DFT results

Calculations on Hf2CuPd (P21/m) (4 + 4 superlattice) with r2SCAN yield a density of 12.55 g/cm³, a mean distance to the nearest neighbour of 2.696 Å, a lattice constant a of 6.308 Å, a lattice constant b of 3.333 Å, a lattice constant c of 13.26 Å and a β of the conventional cell of 90.20 °. Calculations on ScFeSiSe (C2/m) (2 + 2 superlattice) with r2SCAN yield a density of 4.902 g/cm³, a mean distance to the nearest neighbour of 2.516 Å, a lattice constant a of 20.89 Å, a lattice constant b of 3.746 Å, a lattice constant c of 7.230 Å and a β of the conventional cell of 95.27 °. Calculations on β-cristobalite-type GeO₂ (No. 122) with HSE06 yield a density of 3.497 g/cm³ and a lattice constant c of 7.583 Å. As measured, GeO2 (phase not stated) has a density of 4.28 g/cm³. Calculations on Zr2Ti2Mn3Rh (P4/mmm) (4 + 4 superlattice) with r2SCAN (remark: doubtful) yield a density of 6.860 g/cm³, a mean distance to the nearest neighbour of 2.758 Å, a lattice constant a of 3.114 Å, a lattice constant c of 27.26 Å, a mean distance from Ti to its 14 nearest neighbours of 2.862 Å and a mean distance from Zr to its 14 nearest neighbours of 3.078 Å. Calculations on SnAu (P6/mmm) (3 + 3 superlattice) with r2SCAN yield a density of 11.36 g/cm³, a mean distance to the nearest neighbour of 2.779 Å, a lattice constant a of 3.055 Å, a lattice constant c of 17.13 Å, a mean distance from Sn to its 8 nearest neighbours of 3.039 Å and a mean distance from Au to its 8 nearest neighbours of 2.972 Å. Experiment gives SnAu (δ, NiAs type, P63/mmc) a density of 11.74 g/cm³. Calculations on rhombohedral Cu₂SiGeAs₂S₂ (No. 160) (superlattice with a 2 + 2 repeat) with r2SCAN yield a density of 4.697 g/cm³, a mean distance to the nearest neighbour of 2.249 Å, a lattice constant a of 3.807 Å, a lattice constant c of 74.64 Å, a mean distance from Ge to its 4 nearest neighbours of 2.392 Å and a mean distance from Si to its 4 nearest neighbours of 2.342 Å. With r2SCAN, we obtain for tetragonal Zr₄CoRh (No. 123) (superlattice with a 1 + 1 repeat) a density of 7.664 g/cm³, a mean distance to the nearest neighbour of 2.826 Å, a lattice constant a of 3.274 Å, a lattice constant c of 10.65 Å, a mean distance from Rh to its 8 nearest neighbours of 2.839 Å and a mean distance from Co to its 8 nearest neighbours of 2.812 Å. With r2SCAN, we obtain for Hf3Zr3CN (P312) (2 + 2 superlattice) a density of 9.530 g/cm³, a mean distance to the nearest neighbour of 2.256 Å, a lattice constant a of 5.649 Å, a lattice constant c of 10.53 Å, a mean distance from Hf to its 2 nearest neighbours of 2.245 Å and a mean distance from Zr to its 2 nearest neighbours of 2.287 Å. Calculations on tetragonal MgZrCo₂Ni₂ (No. 115) (superlattice with a 2 + 2 repeat) with PBEsol yield a density of 7.559 g/cm³, a mean distance to the nearest neighbour of 2.507 Å, a lattice constant a of 4.771 Å, a lattice constant c of 6.770 Å, a mean distance from Co to its 6 nearest neighbours of 2.379 Å and a mean distance from Ni to its 6 nearest neighbours of 2.398 Å. Calculations on orthorhombic Cu₂O₃ (No. 43) with r2SCAN yield a density of 5.929 g/cm³, a mean distance to the nearest neighbour of 1.823 Å, a lattice constant a of 9.617 Å, a lattice constant b of 11.96 Å, a lattice constant c of 3.412 Å and a mean distance from Cu to its 4 nearest neighbours of 1.853 Å. Calculations on chalcopyrite ZnSiAs₂ with HSE06 yield a density of 4.679 g/cm³, a mean distance to the nearest neighbour of 2.387 Å, a lattice constant a of 5.624 Å, a lattice constant c of 10.92 Å and a mean distance from As to its 4 nearest neighbours of 2.413 Å. Measurements on ZnSiAs2 (I-42d) find a density of 4.7 g/cm³ (chalcopyrite) and a = 5.611 Å (chalcopyrite, 298 K). With PBEsol, we obtain for orthorhombic Y₂Co₄SiGe (No. 38) (superlattice with a 1 + 1 repeat) a density of 7.007 g/cm³, a mean distance to the nearest neighbour of 2.413 Å, a lattice constant a of 3.807 Å, a lattice constant b of 3.885 Å, a lattice constant c of 16.48 Å and a mean distance from Si to its 5 nearest neighbours of 2.266 Å.